DFT results

Formula  Case  Method  Remark  Initial-state oxygen 1s core-electron binding energy minus its mean value in the film without defects [eV]  O 1s binding energy shift in the initial-state approximation, relative to the same atom without the defect [eV]
amorphous InGaZnO4 of low density (5.53 g/cm³)  O atom (bonded to 2 Ga and 1 Zn; 2.37 Å from the defect) at an O vacancy holding two H (charge +2; as one H on metal and a hydroxyl; the missing O was bonded to 1 In and 2 Ga; nearest metals Ga at 1.7 Å, In at 2.2 Å, Ga at 2.5 Å, Zn at 3.0 Å and Ga at 3.5 Å)  r²SCAN  not checked against measurements; a learned potential made the glass; without the cell's charged background, about 0.2 eV higher per unit of positive charge; with the core hole its sign may differ  0.39  0.21